DFT results

At the r2SCAN+rVV10//rev-vdW-DF2 level, the reaction Rh(C2H4)2(Cp)* → Rh(C2H4)2* + (Cp)* on Rh(100) (remark: the same calculation in rev-vdW-DF2 missed its lab check; the barrier may be too low, as DFT didn't follow the whole path) shows an energy of the transition state relative to the gas-phase reactant of -3.83 eV.